Computed values

compound & space group & case & functional & remark & result & observed \\
\hline
LaPd4Pt2Sb & P-4m2 & - & PET-MAD-S 1.6 (machine-learned potential) & - & energy of mixing ΔE_mix (reference states: LaPd6Sb and LaPt6Sb, both in space group P4/mmm) -7.432 meV atom⁻¹ & - \\
AuAl7 & No. 225 & aluminum-site germanium (next to 12 Al), 1-in-56 replacement & DFT-HSE06 & - & substitution energy 0.47 eV & - \\
Y2NBi & No. 129 & (100) facet, slab thickness = 11.3 Å & DFT-r2SCAN & - & electronic DOS in a window of about ±0.2 eV centered on the Fermi energy 0.104 states/eV per atom & - \\
Pb3SnS4 & No. 11 & (010) facet, slab thickness = 4.1 Å & HSEsol & - & computed E_gap 2.21 eV & - \\
SnSi3CGe3 & No. 160 & (11-20) facet, slab thickness = 7.6 Å & DFT (LDA) & - & specific surface energy 1.36 J/m2 & - \\
Ge3C & No. 44 & (100) facet, slab thickness = 9.3 Å & DFT-r2SCAN & - & electron work function 4.82 eV & - \\
YCuS2 & No. 19 & (001) facet, slab thickness = 12.4 Å & DFT-r2SCAN & - & specific surface energy 0.61 J/m2 & - \\
NaLiZnSe2 & No. 12 & (110) facet, slab thickness = 3.8 Å & DFT-PBEsol & - & specific surface energy 0.34 J/m2 & - \\
MnRhP & No. 189 & phosphorus-site arsenic (next to 3 Mn and 6 Rh), 1-in-9 replacement & DFT-PBEsol & - & substitution energy 1.09 eV & - \\
Y5Sc4Rh4 & No. 87 & (101) facet, slab thickness = 3.9 Å & DFT-HSE06 & - & computed E_gap 0.00 eV & - \\
Sc3Ti5N8 & No. 166 & neutral titanium-on-scandium antisite, calculated in a cell of 32 atoms & DFT-HSE06 & - & electronic DOS in a window of about ±0.4 eV centered on the Fermi energy 0.301 states/eV per atom & - \\
La3Ni2N3P2 & No. 139 & (100) facet, slab thickness = 7.5 Å & DFT-HSE06 & - & electron work function 2.77 eV & - \\
RbTlI2 & R-3m & - & DFT-HSE06 & - & V/N 48.4 Å3/atom & - \\
HfZrRuRh & F-43m & (110) surface, 9.1 Å film & DFT-PBEsol & - & electron work function 4.22 eV & - \\
NbSi4C5 & No. 119 & carbon-site germanium (site 2 of 3), 1-in-25 replacement & DFT-r2SCAN & - & substitution energy 3.84 eV & - \\
Hf2Si & No. 140 & - & DFT-r2SCAN & - & lattice parameter along the a axis 6.558 angstrom; cell length c 5.170 angstrom & a = 6.48, c = 5.21 Å (tetragonal) \\
B20 CoSi & No. 198 & cobalt-site hafnium, 25% Hf doping & DFT-PBEsol & - & computed energy gap between occupied and unoccupied states 0.000 eV & - \\
ordered BaSbAs0.5P1.5 & No. 1 & - & DFT-r2SCAN & - & average distance from P to its 2 nearest neighbors 2.400 angstrom & - \\
MnCo3 & No. 139 & - & DFT-PBEsol & doubtful & lattice parameter along the a axis 3.451 angstrom; cell length c 13.78 angstrom; density 9.383 g/cm³; mean NN distance 2.429 angstrom; min. internuclear distance 2.429 angstrom & - \\
In6P3As2Sb & P1 & - & DFT-HSE06 & - & computed width of the largest electronic gap close to EF 0.654 eV; computed energy gap between occupied and unoccupied states 0.654 eV & - \\
TaFe2Pb3O9 & No. 164 & neutral vacant iron site, calculated in a cell of 30 atoms & DFT-HSE06 & - & electronic DOS in a window of about ±0.4 eV centered on the Fermi energy 0.169 states/eV per atom; spin polarisation in the vicinity of the Fermi level -1.30 %; net spin magnetic moment per cell 10.58 μ_B; maximum local spin moment 4.027 μ_B & - \\
TaNi3 & No. 194 & neutral vacant tantalum site, calculated in a cell of 24 atoms & DFT-r2SCAN & - & electronic DOS in a window of about ±0.4 eV centered on the Fermi energy 0.471 states/eV per atom & - \\
Sc2RuZn2 & No. 139 & (101) facet, slab thickness = 9.4 Å & DFT-HSE06 & doubtful: it includes the strain energy of another functional's geometry & specific surface energy 1.78 J/m2 & - \\
orthorhombic Sb2Se3 & No. 62 & - & DFT (LDA) & doubtful: it includes the strain energy of another functional's geometry & E_form -0.25 eV atom⁻¹ & formation enthalpy = -30.5 kcal/mol (298 K, high-temperature calorimetry) \\
Sr2Sc2Bi2S & No. 139 & (100) facet, slab thickness = 9.7 Å & DFT-HSE06 & doubtful: it includes the strain energy of another functional's geometry & specific surface energy 0.59 J/m2 & - \\
TiNiCuAl & No. 44 & - & DFT-r2SCAN & - & electronic DOS in a window of about ±0.4 eV centered on the Fermi energy 0.488 states/eV per atom; GH 71.00 GPa; modulus of elasticity (Hill average) 186.4 GPa; Poisson's ratio (Voigt–Reuss–Hill average) 0.312; polycrystalline longitudinal sound velocity 6.404 km/s; S-wave velocity of the polycrystalline material 3.345 km/s & - \\
CuTa2O6 & No. 44 & - & DFT-PBEsol & - & magnetization M 0.11 μB per atom & - \\
α-Pt2Si & - & - & r2SCAN-L & - & electronic DOS in a window of about ±0.4 eV centered on the Fermi energy 0.284 states/eV per atom & - \\
ZnTa2O6 & No. 136 & oxygen-site carbon (site 1 of 2), 1-in-24 replacement & DFT-r2SCAN & - & substitution energy 8.42 eV & - \\
In3Au2Sb2P3 & No. 8 & - & MACE-MPA-0 (machine-learned potential) & - & Debye temperature (elastic) 180.8 K & - \\
Ti5Pd & Cmmm & (100) surface, 4.4 Å film & r2SCAN+SOC & - & electronic DOS in a window of about ±0.2 eV centered on the Fermi energy 1.869 states/eV per atom & - \\
TiAg2Al & No. 123 & (110) facet, slab thickness = 4.2 Å & r2SCAN+rVV10 & - & magnetization M 0.41 μB per atom & - \\